DFT results

We ran ωB97X-D3(BJ) on the addition reaction OsO4 + Si2H6 → OsO2(SiH3O)2 in the gas phase and found that its q(Os) (Hirshfeld, product) is 0.80 e, its Hirshfeld charge on the less positive Si at the reaction site in the product is 0.36 e and its Hirshfeld charge on the more positive Si at the reaction site in the product is 0.39 e.